Simulation summary

r2SCAN gives K2Hf2O5 [Pnna] (at 300 K) a frequency below which heat is carried (50%) of 44 cm-1 and a frequency below which heat is carried (90%) of 337 cm-1.
r2SCAN predicts that BiMgO(AsO4) [#2] (absolute temperature 300 K) has a frequency below which heat is carried (50%) of 41 cm-1 and a frequency below which heat is carried (90%) of 154 cm-1.
r2SCAN gives SrZnAs2O7 [#14] (absolute temperature 600 K) a frequency below which heat is carried (50%) of 47 cm-1 and a frequency below which heat is carried (90%) of 137 cm-1.
r²SCAN+rVV10 gives MgHgCd2S4 [#121] (absolute temperature 300 K) a frequency below which heat is carried (50%) of 26 cm-1 and a frequency below which heat is carried (90%) of 80 cm-1.